rhombohedral MgHgZn2S4 (R3m)
functional: DFT (r2SCAN)
min. optical phonon freq. at Γ (imag. as negative): 29.26 cm^-1

brookite TiO2 (Pbca)
functional: DFT (LDA)
computed energy band gap: 2.28 eV
experiment: band gap 2.96 eV (brookite)

Mg2Ga (P-62m), on the lattice of Mg2Si
functional: DFT (r2SCAN)
⟨dNN⟩: 2.744 Å
mean distance d_avg of the 9 nearest atoms from the Ga site: 2.822 Å

hexagonal Ta4Nb3 (P6/mmm), ε_biax = -1.2% in the (0001) plane
functional: MACE-MPA-0 (machine-learned potential)
remark: without LO-TO splitting
top zone-centre optical mode: 314 cm^-1

AuGa (P63/mmc), on the lattice of AuSn
functional: DFT (PBEsol)
⟨dNN⟩: 2.816 Å
mean distance d_avg of the 6 nearest atoms from the Ga site: 2.861 Å

rhombohedral PtNi3 (R-3m)
functional: DFT (LDA)
net magnetic moment μ: 0.55 Bohr magnetons per atom
experiment: Ni0.75Pt0.25 (alloy): saturation moment per atom 0.44 μB

orthorhombic Ca2SiO4 (Fddd)
functional: PBE0+SOC
Debye temperature from elastic constants: 560.3 K

trigonal SrBeSbH (P3m1), ε_[0001] = +1.5%, uniaxial
functional: DFT (r2SCAN)
mean atomic volume: 19.4 Å³/atom

rhombohedral In5As2Sb3 (R-3m)
functional: HSE12
density of states within about 0.2 eV of the Fermi energy: 0.449 states/eV per atom

orthorhombic SnGe (Pmna), ε_[010] = +2%, uniaxial
functional: DFT (r2SCAN)
mean atomic volume: 29.0 Å³/atom

Tl3OI (Pm-3m)
functional: hybrid DFT (HSE06)
formation energy per atom: -0.41 eV per atom

monoclinic Cs2AuInH6 (Cm)
functional: DD-RSH-CAM
computed energy band gap: 5.69 eV